Calculated properties

Compound & System & Functional & Remark & ¹⁷O NMR quadrupolar coupling parameter C_Q [MHz] \\
\hline
amorphous indium gallium zinc oxide with an atomic ratio of In:Ga:Zn = 2:1:2 & O atom (bonded to 1 In, 1 Ga and 1 Zn; 3.28 Å from the defect) at an O vacancy holding one H (charge +1; as H on metal; the missing O was bonded to 3 In and 1 Ga; nearest metals Ga at 1.8 Å, In at 2.4 Å, In at 2.5 Å, In at 2.5 Å and Ga at 3.6 Å) & LAK on r2SCAN geometries & such values missed their lab check; a learned potential made the glass & 4.02 \\